DFT results

Q: What does r2SCAN+rVV10 give for the reaction O-H* + Ru(tmm)(CO)3 → O-Ru(CO)3(tmm·H)* (Ru(tmm)(CO)3 = tricarbonyl(trimethylenemethane)ruthenium) at a full inhibitor layer of aniline (bound by aniline + OH* → C6H6N* + H2O; 3.8 per nm²), less one molecule per cell, on amorphous RuO$_{2}$ film on Ru(0001) bearing 3.8 OH/nm² (model of the native oxide on Ru) (1.57 nm² periodic slab model) (remark: one patch of a glass that a learned potential made)?
A: The net Bader charge of the reacting O atom at the TS is -0.99 e, the net Bader charge of the reacting H atom at the TS is 0.42 e, the net Bader charge of the reacting Ru atom at the TS is 1.05 e and the net Bader charge of the reacting C atom at the TS is -0.15 e.

Q: What does r2SCAN ΔSCF on r2SCAN+rVV10 geometries give for an N atom (bonded to 3 C and Al) of intact adsorbed AlH3(NEtMe2) on α-cristobalite SiO2(101) with 4.9 single silanols per nm² (coverage 0.61 per nm²) (remark: not checked against measurements)?
A: The core-level N 1s binding-energy shift (relative to N bonded to 3 C and Al in gaseous AlH3(NEtMe2)) is -0.50 eV, the initial-state part of the N 1s shift (relative to N bonded to 3 C and Al in gaseous AlH3(NEtMe2)) is 0.09 eV and the final-state (screening) part of the N 1s shift (relative to N bonded to 3 C and Al in gaseous AlH3(NEtMe2)) is -0.59 eV.

Q: What does PBE0-D3(BJ)//ωB97X-D3(BJ) give for the gas-phase dissociative ionization e⁻ + CHCl=CHCl → CHClCH⁺ (rearranged) + Cl + 2 e⁻ (parent molecule: (Z)-1,2-dichloroethylene)?
A: The thermodynamic energy threshold E$_{thr}$ at 0 K is 12.03 eV.

Task: estimate the r2SCAN-D4//ωB97X-D3(BJ) result for the gas-phase ion-pair formation e⁻ + Se(SiMe3)F → Se(SiMe3)⁺ + F⁻ + e⁻ (remark: not checked against measurements).
Answer: thermodynamic energy threshold E$_{thr}$ at 0 K 8.41 eV

Q: What does r2SCAN+rVV10//rev-vdW-DF2 give for the net deposition reaction NbCl$_{5}$ (g) + 13⁄4 SiH$_{2}$Cl$_{2}$ (g) -> NbSi$_{2}$ (s) + 5⁄4 SiCl$_{4}$ (g) + 13⁄2 HCl (g) (remark: this method missed its lab check, putting depositions too far uphill)?
A: The ΔE$_{el}$ for the reaction is 2.95 eV, the reaction Gibbs energy at 200 °C with all gaseous species at partial pressures of 1 bar is 1.02 eV, the reaction Gibbs energy at 300 °C with all gaseous species at partial pressures of 1 bar is 0.64 eV and the reaction Gibbs energy at 400 °C with all gaseous species at partial pressures of 1 bar is 0.26 eV.

Task: estimate the r²SCAN result for sigma-9 (114)[1$\bar{1}$0] symmetric tilt grain boundary in bcc Mo containing Ti (substitutional at the most compressed Mo site, one solute per 0.84 nm²) (remark: this method missed its lab check).
Answer: segregation energy relative to a substitutional site in bulk Mo (negative = favorable segregation) 0.42 eV

Q: What does transition-state theory on rev-vdW-DF2//r2SCAN+rVV10 (no better than guessing on published processes) give for the initial uptake of Mo(CO)6 after the inhibitor 1-hexyne (100 Pa; a full layer wherever it stays) on clean Mo(110) vs. amorphous SiO$_{2}$ with 4.1 OH/nm² (p$_{precursor}$ = 10 Pa) (remark: this method missed its lab check on sticking probabilities; first steps on ideal surfaces, not a film's selectivity; one patch of a glass that a learned potential made; the slab has a lower form; this approach missed its lab check on selectivity; uptake on Mo(110) may be too low)?
A: The log10[uptake rate on Mo(110) / uptake rate on SiO$_{2}$] at 150 °C is -62.4, the log10[uptake rate on Mo(110) / uptake rate on SiO$_{2}$] at 250 °C is -51.1 and the log10[uptake rate on Mo(110) / uptake rate on SiO$_{2}$] at 350 °C is -43.4.

Task: estimate the transition-state theory on r2SCAN+rVV10 result for one Ar atom in porous low-k organosilicate glass (SiCOH) with two methyl groups per three Si atoms (simulated as Si$_{27}$C$_{18}$O$_{45}$H$_{54}$) (remark: not checked against measurements; the glass is a bond-switching model; may be far too high, as there is hardly a barrier; uncertain by an order of magnitude or more; a real film may be far more permeable; in some cells the top is approximate, as no saddle converged).
Answer: log₁₀[P/(mol m⁻¹ s⁻¹ Pa⁻¹)] for the dilute gas at 25 °C, 5-cell median -11.3, log₁₀[P/(mol m⁻¹ s⁻¹ Pa⁻¹)] for the dilute gas at 200 °C, 5-cell median -11.7 and log₁₀[P/(mol m⁻¹ s⁻¹ Pa⁻¹)] for the dilute gas at 400 °C, 5-cell median -12.0

Task: estimate the PBE0-D3(BJ)/SMD//B3LYP-D4 result for the SiH(SiH$_{3}$)$_{2}$-SiH$_{3}$ + CH3CO3H reaction (aqueous Si-Si oxidation, cluster model of Si) (microsolvated by 3 additional waters, 1 mol/L etchant, concerted oxidation) (remark: this method missed its lab check).
Answer: G(reactant complex) − G(separated reactants) at 25 °C 19.3 kJ/mol, Gibbs energy of the transition state relative to the separated reactants (2 Si-O bonds form, Si-Si breaks, O-O breaks and 2 H transfers, 25 °C) 95.0 kJ/mol and free energy of the product complex with respect to the isolated reactants at 25 °C -429.5 kJ/mol

Task: estimate the r2SCAN+rVV10 result for atomic F adsorbed on bare Ge(111), with adatoms and rest atoms (2×2) (coverage of 0.60 × 10¹⁴ cm⁻²) (remark: this method missed its lab check; the gap nearly closes, so it's sensitive to the cell and method).
Answer: adsorption energy, negative when adsorption is favourable -4.45 eV and adsorption energy referenced to half a gas-phase F$_{2}$ molecule -3.59 eV

Q: What does ωB97M-V//ωB97X-D3(BJ) give for gaseous AsS (name: arsenic monosulfide)?
A: The As 4p contribution to the orbital from which the electron is removed in vertical ionisation is 65 %, the S 3p contribution to the orbital from which the electron is removed in vertical ionisation is 34 % and the root-mean-square radius of the orbital emptied on vertical ionisation is 1.8 angstrom.

Task: estimate the rev-vdW-DF2//r2SCAN+rVV10 result for the etch step *NbF2 + *F → NbF3(g) (the Nb is an adatom, and takes F from the terrace) on Nb(110) with a terrace F coverage of 7.3 nm⁻² (in-plane supercell area: 1.23 nm2) (remark: not checked against measurements; the open-shell product is less sure).
Answer: overall activation barrier including product desorption (maximum energy increase from any state to a subsequent one) 3.72 eV

Task: estimate the optB88-vdW//rev-vdW-DF2 result for hydrogen transfer from adsorbed CH$_{2}$C(CH)CH to the Si-terminated (10$\bar{1}$1) surface of hexagonal MoSi$_{2}$ to form adsorbed CHC(CH)CH (remark: the same calculation in rev-vdW-DF2 missed its lab check; a much lower path may exist).
Answer: E$_{a}$ from the adsorbed reactant 1.09 eV

Task: estimate the rev-vdW-DF2 result for the reaction Ir(cod)* + O* → Ir* + cyclo[CH(O)CH2CH2CHCHCH2CH2CH]* on Ir(111) (cod: 1,5-cyclooctadiene) (remark: this method missed its lab check; only an estimate, as no saddle converged).
Answer: E$_{act}$ vs. separately adsorbed reactants 3.08 eV

Q: What does r2SCAN+rVV10 give for Pb/Ta co-substituted rutile TiO$_{2}$ (1 Pb and 2 Ta per 8 f.u., each replacing one Ti) (lowest-energy arrangement identified, zero stress, space group Cm (No. 8)) (remark: not checked against measurements)?
A: The O character of the VBM is 0.51, the Pb character of the VBM is 0.33, the Ti character of the VBM is 0.14, the fraction of Ti character at the bottom of the conduction band is 0.87, the fraction of Ta character at the bottom of the conduction band is 0.08 and the fraction of O character at the bottom of the conduction band is 0.05.

Q: What does HSE give for B on Ge's site next to a vacancy of Si in zinc-blende SiGe (F-43m) (an ordered alloy, net spin 1 μB at charge 0 and 2 μB at charge -1) (remark: the spin is unsure; such values missed their lab check)?
A: The reorganization energy in charge state 0, from the optimized geometry of charge state -1 is 0.13 eV, the Huang–Rhys factor on the q = 0 potential energy surface, starting from the q = -1 structure is 13, the ħΩ (charge 0, 0/-1 configuration coordinate) is 10 meV, the reorganization energy in charge state -1, from the optimized geometry of charge state 0 is 0.16 eV, the Huang–Rhys factor on the q = -1 potential energy surface, starting from the q = 0 structure is 14 and the ħΩ (charge -1, 0/-1 configuration coordinate) is 11 meV.

Task: estimate the r²SCAN result for Sc at the Zn position (ScZn) in wurtzite ZnO (P6$_{3}$mc).
Answer: d$_{NN}$(Sc–O) at q = +1 1.99 angstrom and off-center distance of the Sc dopant, charge state +1 0.03 angstrom

Task: estimate the RPBE result for ruthenium at the Σ13 (431)[$\bar{1}$11] symmetric tilt boundary of face-centered cubic Cu (areal solute density 1/0.98 nm⁻²) (remark: only its sign in r2SCAN was checked against measurements).
Answer: free-surface minus interface segregation energy per solute atom (Rice-Wang, negative = embrittling), with the most stable site on either fracture surface -0.01 eV

Task: estimate the transition-state theory on ωB97M-V//r2SCAN+rVV10 result for the reaction C2H2N3* + H2 → triazole + H* at a full inhibitor layer of 1,2,4-triazole (bound by triazole + OH* → C2H2N3* + H2O; 2.7 per nm²) on a-Al$_{2}$O$_{3}$ (7.2 OH/nm²) (1.11 nm² supercell, gas pressure 10 Pa) (remark: r2SCAN+rVV10 missed its lab check on layers' densities and losses; one patch of a glass that a learned potential made; the slab has a lower form).
Answer: E$_{a}$(from adsorbed state, 250 °C) in the Arrhenius rate law 2.84 eV, log10 k$_{fwd}$ (k$_{fwd}$ in s⁻¹, adsorbed reactant) at 250 °C -15.5, log10(k_−1/s⁻¹) for the reverse step at 250 °C 6.2, Arrhenius activation energy for desorption of the gaseous product at 250 °C 0.81 eV, log10 of the rate coefficient for desorption of the gaseous product in s⁻¹ at 250 °C 10.4 and log10 of the reaction probability per impingement at T = 250 °C -29.7

Task: estimate the HSE06 + transition-state theory with a kT/h prefactor result for a Si dangling bond (backed by three O) near the interface of SiO2 on Si0.75Ge0.25(001) strained to Si (3.6 Å into the amorphous SiO2 from interface 2, total charge 0, reaction: Si• + HCl → Si-Cl + H) (remark: one path at one site in one model; the released atom ends up bonded, not free; an end point may not be fully relaxed; not checked against measurements).
Answer: log₁₀ of the forward reaction rate (s⁻¹) including zero-point energy at 125 °C 7.0, log₁₀ of the forward reaction rate (s⁻¹) including zero-point energy at 400 °C 9.6, log10 k$_{r}$ (s⁻¹, ZPE-corrected, T = 125 °C) -7.9 and log10 k$_{r}$ (s⁻¹, ZPE-corrected, T = 400 °C) 0.8

Q: What does PBE0-D3(BJ)//ωB97X-D3(BJ) give for the gas-phase dissociative ionization e⁻ + SrI → Sr⁺ + I + 2 e⁻ (remark: not checked against measurements; the neutral has a lower form)?
A: The thermodynamic energy threshold E$_{thr}$ at 0 K is 8.65 eV.

Q: What does r2SCAN+rVV10 give for (3-aminopropyl)triethoxysilane adsorbed on amorphous Si$_{3}$N$_{4}$ with surface densities of 4.3 NH$_{2}$ and 4.3 NH per nm² (1.16 nm² periodic slab model) (remark: crowded by its periodic images; one patch of a glass that a learned potential made; the slab has a lower form)?
A: The shift in the slab cell's dipole moment caused by adsorption (positive end towards vacuum counted as positive) is 0.42 e Å, the zero-point energy (ZPE) contribution to the adsorption energy is 0.10 eV and the ΔS$_{ads}$ (harmonic, 250 °C, 1 bar) is -243 J/(mol K).

Q: What does LC-ωPBE-D3(BJ)/SMD//B3LYP-D4 with no outer waters and a literature proton hydration energy give for the aqueous-phase deprotonation step [Ag(HSO$_{4}$)(H$_{2}$O)$_{3}$] → [Ag(SO$_{4}$)(H$_{2}$O)$_{3}$]⁻ + H⁺ (ligand, in any protonation state: sulfate) (remark: the same calculation in ωB97M-V/SMD missed its lab check; the method's mean absolute error on like measurements is 4.1 log units; a structure keeps a stray imaginary mode)?
A: The acidity constant pK_a at 25 °C is 3.1.

Task: estimate the ωB97M-V/SMD//B3LYP-D4 with no outer waters result for the aqueous conversion of [Co(H3SiO4)(H2O)5]⁺ (octahedral, quartet, ligand bound by 1 O, protonated at O ×3) to [Co(H3SiO4)(H2O)4]⁺ (trigonal bipyramidal, quartet, ligand bound by 1 O, protonated at O ×3) (balanced by liquid water; ligand, in any protonation state: silicate) (remark: not checked against measurements).
Answer: ΔG° at 25 °C 16.1 kJ/mol